- 4.0 nm⁻² HF adsorbed on β-Si₃N₄(0001) with 6.0 nm⁻² OH and 6.0 nm⁻² NH, 1.50 nm² surface cell: r2SCAN+rVV10 (remark: a rebuilt layer, which a real surface needn't reach; the starting surface has a lower form) E_HOMO of the slab's top half (vs. vacuum level) -5.99 eV, E_CBM − E_vac for the slab's top half -1.07 eV
- initially bare GaAs(110), after adsorbing 11.8 Cl per nm², 1.35 nm² cell: HSE06//r2SCAN+rVV10 (remark: a rebuilt layer, which a real surface needn't reach; r2SCAN+rVV10 missed its lab check on level shifts) E_HOMO of the slab's top half (vs. vacuum level) -7.23 eV, E_CBM − E_vac for the slab's top half -5.12 eV
- Ge(111), with one H on each top Ge atom, after adsorbing 4.8 H per nm², 1.25 nm² cell: HSE06//r2SCAN+rVV10 (remark: a rebuilt layer, which a real surface needn't reach; r2SCAN+rVV10 missed its lab check on level shifts) E_HOMO of the slab's top half (vs. vacuum level) -4.80 eV, E_CBM − E_vac for the slab's top half -3.51 eV
- initially bare monoclinic WO3(001), after replacing 0.9 O per nm² by S, 1.08 nm² cell: r2SCAN+rVV10 E_HOMO of the slab's top half (vs. vacuum level) -7.93 eV, E_CBM − E_vac for the slab's top half -6.60 eV